First-principles data

Sc3PtNi2 (space group P4/mmm) by DFT (LDA) => energy of formation -0.76 eV/atom
Ta2RuPt (space group Cmmm) by DFT (PBEsol) => volume 15.7 Å³/atom
MgCdY6In4 intermetallic (space group P4/mmm) by DFT (PBEsol) => elastic constant C33 76.69 GPa, elastic constant C44 53.21 GPa, Poisson's ratio (Hill average) 0.292, longitudinal speed of sound in a polycrystal 4.060 km/s, transverse speed of sound in a polycrystal 2.200 km/s, elastic Debye temperature 248.3 K
URh2Ge2 (space group Fmmm) by hybrid DFT (HSE06) => net moment 0.00 μB/atom
potassium aluminum telluride KAlTe2 (space group P4_2/m), +3% biaxial strain in (001), no Poisson relaxation by hybrid DFT (HSE06) => computed smallest direct gap 3.193 eV, hole mass (harmonic mean over directions) 1.040 m_e, energy relative to the unstrained cell 2.603 meV/atom, mean in-plane stress, positive in tension 0.264 GPa
tetragonal dichromium boride, ε_[001] = -1%, uniaxial by DFT (r2SCAN) => density of states within about 0.2 eV of the Fermi level 0.765 states/eV per atom, energy relative to the unstrained cell 1.189 meV/atom, uniaxial stress, positive in tension -4.124 GPa
Cr4TlGa (space group P4/nmm) by PET-OMat-S (machine-learned potential) (remark: doubtful: it relaxed to a cell whose proportions differ from the given one's by over 8%) => volume 14.7 Å³/atom
lead iron tantalate (space group Pmm2), ε_[001] = +2%, uniaxial by LDA+U (remark: not the ground state) => net moment 0.50 μB/atom